formula & space group & case & method & remark & result \\
\hline
ordered Hf0.5Zr0.5N & P-3m1, no. 164 & - & DFT (PBEsol) & - & density of states N(E) averaged over approximately E_F ± 0.4 eV 0.318 states/eV per atom \\
WSSe & P3m1 & sheet, 1 layer & vdW-DF-cx & doubtful & ionization energy 5.89 eV \\